DFT results

CsKLi₄Se₂S (P4/nmm) by DFT-HSE06 => calculated band gap 2.8 eV